Within r²SCAN+rVV10 + harmonic transition-state theory on rescaled r²SCAN geometries and vibrations, sulfur hopping between interstitial positions in N1 Ta1 in P-6m2 (direction of highest diffusivity, parallel to the (001) plane, at equilibrium S replaces one N and pushes it off its site) (remark: not checked against measurements; the small cell strains the interstitial, raising its energy; the small cell strains the saddle, raising its energy; a lower path may have been missed; most of the impurity would be trapped at vacancies, so a measured diffusivity would be lower) is found to have a log10 of the diffusivity in m²/s (100 °C) of -73.4, a log10 of the diffusivity in m²/s (400 °C) of -43.7, a log10 of the diffusivity in m²/s (800 °C) of -30.0, an activation energy of diffusion (Arrhenius slope at 400 °C) of 4.93 eV and a log10 of the diffusion prefactor D0 in m²/s (400 °C) of -6.8.
Within PBEsol + harmonic transition-state theory on rescaled r²SCAN geometries and vibrations, argon hopping between interstitial positions in Al1 Co1 in Pm-3m (remark: not checked against measurements; run without spin, though r2SCAN would give the crystal moments; the small cell strains the interstitial, raising its energy; the small cell strains the saddle, raising its energy; most of the impurity would be trapped at vacancies, so a measured diffusivity would be lower) is found to have a log10 of the diffusivity in m²/s (100 °C) of -10.5, a log10 of the diffusivity in m²/s (400 °C) of -8.9, a log10 of the diffusivity in m²/s (800 °C) of -8.3, an activation energy of diffusion (Arrhenius slope at 400 °C) of 0.25 eV and a log10 of the diffusion prefactor D0 in m²/s (400 °C) of -7.1.
Within PBEsol + harmonic transition-state theory on rescaled r²SCAN geometries and vibrations, carbon hopping between interstitial positions in N1 Nb2 in P-31m (C on the N site with that N atom displaced, slowest direction, along [001]) (remark: not checked against measurements; the lowest interstitial has a host atom off its site, which may take a high barrier to reach; in the undisturbed crystal it would dissolve less, bind to vacancies more strongly and perhaps move faster; reaching this path from the most stable site may cost more) is found to have a log10 of the diffusivity in m²/s (100 °C) of -53.0, a log10 of the diffusivity in m²/s (400 °C) of -32.0, a log10 of the diffusivity in m²/s (800 °C) of -22.4, an activation energy of diffusion (Arrhenius slope at 400 °C) of 3.48 eV and a log10 of the diffusion prefactor D0 in m²/s (400 °C) of -6.0.
Within r²SCAN + harmonic transition-state theory, boron hopping between interstitial positions in Al1 N1 Ti2 in P63/mmc (in the (001) plane, along the fastest axis) (remark: not checked against measurements) is found to have a log10 of the diffusivity in m²/s (100 °C) of -22.1, a log10 of the diffusivity in m²/s (400 °C) of -15.2, a log10 of the diffusivity in m²/s (800 °C) of -12.0, an activation energy of diffusion (Arrhenius slope at 400 °C) of 1.15 eV and a log10 of the diffusion prefactor D0 in m²/s (400 °C) of -6.6.
Phosphorus hopping between interstitial positions in Hf1 N1 in Fm-3m (in its equilibrium configuration P kicks out a host N atom and occupies its site) was studied in PBEsol + harmonic transition-state theory on rescaled r²SCAN geometries and vibrations (remark: not checked against measurements; the small cell strains the interstitial, raising its energy; the small cell strains the saddle, raising its energy; most of the impurity would be trapped at vacancies, so a measured diffusivity would be lower), where its log10 of the diffusivity in m²/s (100 °C) equals -46.7, its log10 of the diffusivity in m²/s (400 °C) equals -28.7, its log10 of the diffusivity in m²/s (800 °C) equals -20.4, its activation energy of diffusion (Arrhenius slope at 400 °C) equals 2.98 eV and its log10 of the diffusion prefactor D0 in m²/s (400 °C) equals -6.4.
Iodine hopping between interstitial positions in Al3 Ni2 in P-3m1 (kick-out configuration with I in place of Al at the energy minimum, transport along the fastest axis [001]) was studied in RPBE + harmonic transition-state theory on rescaled r²SCAN geometries and vibrations (remark: not checked against measurements; the lowest interstitial has a host atom off its site, which may take a high barrier to reach; in the undisturbed crystal it would dissolve less, bind to vacancies much more strongly and perhaps move faster; one saddle of the network is mostly a move of host atoms, with an assumed prefactor; most of the impurity would be trapped at vacancies, so a measured diffusivity would be lower; reaching this path from the most stable site may cost more), where its log10 of the diffusivity in m²/s (100 °C) equals -22.6, its log10 of the diffusivity in m²/s (400 °C) equals -15.8, its log10 of the diffusivity in m²/s (800 °C) equals -12.6, its activation energy of diffusion (Arrhenius slope at 400 °C) equals 1.13 eV and its log10 of the diffusion prefactor D0 in m²/s (400 °C) equals -7.3.
Within r²SCAN+rVV10 + harmonic transition-state theory on rescaled r²SCAN geometries and vibrations, P migration by the interstitial mechanism in WC in P-6m2 (at rest P takes a site of C and pushes that atom out, in the slowest direction, along [001]) (remark: not checked against measurements; the small cell strains the interstitial, raising its energy; the small cell strains the saddle, raising its energy; the barrier within one plane is at rougher settings; one saddle of the network is mostly a move of host atoms, with an assumed prefactor; one hop wasn't confirmed by a DFT saddle, so a barrier may be higher; most of the impurity would be trapped at vacancies, so a measured diffusivity would be lower) is found to have a log10 of the diffusivity in m²/s (100 °C) of -67.4, a log10 of the diffusivity in m²/s (400 °C) of -40.4, a log10 of the diffusivity in m²/s (800 °C) of -27.9, an activation energy of diffusion (Arrhenius slope at 400 °C) of 4.48 eV and a log10 of the diffusion prefactor D0 in m²/s (400 °C) of -6.9.
N migration by the interstitial mechanism in Ti in P63/mmc (in the fastest direction, within the (001) plane) was studied in r²SCAN + harmonic transition-state theory (remark: this method missed its lab check on diffusivities), where its log10 of the diffusivity in m²/s (100 °C) equals -39.1, its log10 of the diffusivity in m²/s (400 °C) equals -24.2, its log10 of the diffusivity in m²/s (800 °C) equals -17.2, its activation energy of diffusion (Arrhenius slope at 400 °C) equals 2.49 eV and its log10 of the diffusion prefactor D0 in m²/s (400 °C) equals -5.6.
Within r²SCAN + harmonic transition-state theory, F migration by the interstitial mechanism in Ti5Si3 in P63/mcm (in the slowest direction, within the (001) plane) (remark: not checked against measurements) is found to have a log10 of the diffusivity in m²/s (100 °C) of -65.8, a log10 of the diffusivity in m²/s (400 °C) of -39.0, a log10 of the diffusivity in m²/s (800 °C) of -26.6, an activation energy of diffusion (Arrhenius slope at 400 °C) of 4.45 eV and a log10 of the diffusion prefactor D0 in m²/s (400 °C) of -5.7.
Within r²SCAN+rVV10 + harmonic transition-state theory on rescaled r²SCAN geometries and vibrations, B migration by the interstitial mechanism in NbC in Fm-3m (remark: not checked against measurements; most of the impurity would be trapped at vacancies, so a measured diffusivity would be lower) is found to have a log10 of the diffusivity in m²/s (100 °C) of -24.0, a log10 of the diffusivity in m²/s (400 °C) of -16.4, a log10 of the diffusivity in m²/s (800 °C) of -12.8, an activation energy of diffusion (Arrhenius slope at 400 °C) of 1.27 eV and a log10 of the diffusion prefactor D0 in m²/s (400 °C) of -6.9.
Within RPBE + harmonic transition-state theory on rescaled r²SCAN geometries and vibrations, an extra B atom in amorphous Ru50Ta50 (mean over cells, no tunneling) (remark: not checked against measurements; one hop may have a higher saddle; an unconverged hop may be higher; a learned potential made the glass; may be off by several orders of magnitude) is found to have a log10 of the diffusivity in m²/s (25 °C) of -37.7, a log10 of the diffusivity in m²/s (100 °C) of -31.5 and a log10 of the diffusivity in m²/s (400 °C) of -20.4.